ωB97M-V without VV10//ωB97X-D3(BJ) run on gaseous Si(O)H, name: hydridooxosilicon finished: dipole moment = 3.48 D
scalar-relativistic r²SCAN run on isolated neutral Ti–Pb atom pair, lowest electronic state found, positive if the Pb end is positive finished: dipole moment (0.3 Å apart) = 2.18 D, dipole moment (0.35 Å apart) = 2.25 D, dipole moment (0.4 Å apart) = -0.44 D, dipole moment (0.45 Å apart) = -1.00 D, dipole moment (0.5 Å apart) = -1.51 D, dipole moment (0.6 Å apart) = -4.25 D